SbO(PO4) (C2/c) by HSE06 with spin-orbit coupling where it matters, at 300 K → HSE06 electron DOS mass 0.61 m₀
ZnGa$_4$SnSi$_3$O$_{15}$ (P2$_1$/m, no. 11), carriers: electrons by HSE06 with spin-orbit coupling where it matters, at 300 K → HSE06 electron DOS mass 0.45 m₀
ZnSO$_4$ (Cmcm, no. 63) by HSE06 with spin-orbit coupling where it matters, at 300 K → HSE06 electron DOS mass 0.45 m₀
BaSi$_4$O$_9$ (Ama2, no. 40), carriers: electrons by HSE06 with spin-orbit coupling where it matters, at 300 K → HSE06 electron DOS mass 0.49 m₀
Mg$_4$B$_6$O$_{13}$ (I$\bar{4}$3m, no. 217) by HSE06 with spin-orbit coupling where it matters, at 300 K → HSE06 electron DOS mass 0.62 m₀
SrAl4O7 (C2/c), carriers: electrons by HSE06 with spin-orbit coupling where it matters, at 300 K → HSE06 electron DOS mass 0.43 m₀
Sn(SO4)2 (Pc), carriers: electrons by HSE06 with spin-orbit coupling where it matters, at 300 K → HSE06 electron DOS mass 0.58 m₀
SrB4O7 (Pmn21) by HSE06 with spin-orbit coupling where it matters, at 300 K → HSE06 electron DOS mass 1.19 m₀
Mo$_2$Re$_3$O$_2$N$_8$H$_5$ (Cm, no. 8), carriers: electrons by HSE06 with spin-orbit coupling where it matters, at 300 K → HSE06 electron DOS mass 1.92 m₀
alpha-Ga$_2$O$_3$ (R$\bar{3}$c, no. 167) by HSE06 with spin-orbit coupling where it matters, at 300 K → HSE06 electron DOS mass 0.26 m₀
GaAlN$_2$ (Pmc2$_1$, no. 26) by HSE06 with spin-orbit coupling where it matters, at 300 K → HSE06 electron DOS mass 0.26 m₀
HoOCl (P4/nmm) by HSE06 with spin-orbit coupling where it matters, at 300 K (remark: without spin-orbit coupling) → HSE06 electron DOS mass 0.49 m₀